Crystal, Symmetry, System, Theory, Result
NaTl₄, C2/m, element: Na, "PET-MAD, harmonic (on a structure that the potential relaxed and DFT didn't)", "lowest optical phonon at Γ (negative if imaginary) by a learned potential 24 cm⁻¹; highest phonon at Γ without the LO shift by a learned potential 131 cm⁻¹; lowest phonon among the waves that double the cell (negative if imaginary) by a learned potential -6 cm⁻¹; most imaginary phonon (negative, or 0 if there is none) by a learned potential -6 cm⁻¹; top of the phonon spectrum by a learned potential 158 cm⁻¹"
PbSbF₅, Imm2, -, r2SCAN+rVV10, density 6.29 g/cm³; energy above competing phases 132 meV/atom; cohesive energy 3.92 eV/atom
LiBe₄, P3̄m1, -, DFT-PBEsol, density 1.63 g/cm³; states at Fermi level 0.23 per eV per atom
Cs₂U₂O₇, C2/m, temperature: 300, Boltzmann equation in r2SCAN, mean lattice thermal conductivity at 300 K by the Boltzmann equation in r2SCAN 1.46 W/(m K)
Ba₅Ga₂Se₈, Cmce, -, r2SCAN+rVV10, net moment 0.00 μB per atom
Rb2LiPS4, C2/c, temperature: 300, Boltzmann equation in r2SCAN, "mean lattice thermal conductivity in r2SCAN at 300 K 0.59 W/(m K); lattice thermal conductivity in its worst direction at 300 K by the Boltzmann equation in r2SCAN 0.45 W/(m K); ratio of the best direction's lattice thermal conductivity to the worst's at 300 K by the Boltzmann equation in r2SCAN 1.59; mean width of the phonons, as a share of their frequency, at 300 K by the Boltzmann equation in r2SCAN 5.3 %; share of the lattice thermal conductivity that is tunnelling between modes at 300 K by the Boltzmann equation in r2SCAN 25 %"
CuHgTeI, R3m, -, DFT-HSE06, computed least direct gap 0.95 eV
monoclinic Li₂SO₄, -, -, r2SCAN+rVV10, net moment 0.00 μB per atom